- InAu3Sb2 (I4/mmm, #139): DFT (LDA) N(E) within ~0.2 eV of E_F 0.417 states/eV per atom
- ZnTiZr4 (P4/mmm, #123): WC N(E) within ~0.2 eV of E_F 1.304 states/eV per atom
- AlNbC2 (R-3m), (10-10) surface, 9.0 Å film: r²SCAN+SOC N(E) within ~0.2 eV of E_F 0.308 states/eV per atom
- (11-20)-oriented In4Ag2RhBa surface (R-3m, #166), 11.5 Å thin film: BEEF-vdW (remark: doubtful) N(E) within ~0.2 eV of E_F 0.437 states/eV per atom
- Pt4Pd5Ge4 (I4/m), (101) surface, 7.4 Å film: hybrid DFT (HSE06) N(E) within ~0.2 eV of E_F 0.321 states/eV per atom
- RhCo3 (P63/mmc), (0001) surface, 4.1 Å film: DFT (r2SCAN) N(E) within ~0.2 eV of E_F 0.703 states/eV per atom, largest single-site spin moment (m_max) 2.088 μB
- (100)-oriented FeBaP surface (P4/nmm, #129), 11.4 Å thin film: hybrid DFT (HSE06) N(E) within ~0.2 eV of E_F 0.629 states/eV per atom
- Pd2AsTe, (11-20)-oriented film, roughly 8 Å in thickness, outermost Te sites occupied by Se: DFT (r2SCAN) (remark: doubtful) N(E) within ~0.2 eV of E_F 0.415 states/eV per atom
- AlGaAu2Ba (I-4m2, #119): DFT (r2SCAN) N(E) within ~0.2 eV of E_F 0.516 states/eV per atom
- (10-10)-oriented Bi2AgPt surface (P-3m1, #164), 3.8 Å thin film: DFT-PBEsol N(E) within ~0.2 eV of E_F 0.240 states/eV per atom
- Mn2CoNi (I-4m2), (100) surface, 5.2 Å film: hybrid DFT (HSE06) (remark: doubtful: the run may have ended in a false, metastable or unconverged electronic or spin state) N(E) within ~0.2 eV of E_F 0.209 states/eV per atom, degree of spin polarisation around E_F 36.36 %
- Co2GaAl (Fm-3m): hybrid DFT (HSE06) N(E) within ~0.2 eV of E_F 0.232 states/eV per atom, avg. Fermi velocity v_F 4.203 10⁵ m/s
- (100)-oriented Zn5Ir2La5 surface (C2/m, #12), 17.2 Å thin film: DFT (r2SCAN) N(E) within ~0.2 eV of E_F 0.834 states/eV per atom
- Pd3Au3Cu2 (Immm), (100) surface, 9.8 Å film: DFT (r2SCAN) N(E) within ~0.2 eV of E_F 0.420 states/eV per atom
- Ca6AuAg (I4/mmm), (100) surface, 10.4 Å film: optB88-vdW N(E) within ~0.2 eV of E_F 0.877 states/eV per atom
- (100)-oriented PdCo2Si2 surface (P4/mbm, #127), 6.6 Å thin film: vdW-DF-C09 N(E) within ~0.2 eV of E_F 0.740 states/eV per atom, degree of spin polarisation around E_F -14.65 %, largest single-site spin moment (m_max) 0.729 μB